DFT results

- melt-quenched amorphous InGaZnO4 (quench rate 3 K/ps), O atom (bonded to 3 In and 1 Zn; 3.11 Å from the defect) at interstitial H (charge -1; as a hydroxyl; nearest metals Zn at 2.2 Å, In at 2.6 Å, Ga at 2.6 Å, In at 2.7 Å and In at 2.8 Å): HSE06 on r2SCAN geometries (remark: such values missed their lab check; a learned potential made the glass; metals trap two of the electrons, and in HSE06 such forms are almost never as stable as charge +1; includes a lasting rearrangement of the glass) ¹⁷O C_Q -2.53 MHz